Computed values

[r2SCAN+U shifted to the HSE06 gap] rhombohedral FeSn3(PO4)6 (R3, #146): 589 nm absorption coefficient due to k-conserving transitions = 12 per μm